When Fe1 Ge1 Ta1 (space group P-62m, no. 189) is calculated with r2SCAN, the heat of formation is -0.1 eV atom⁻¹.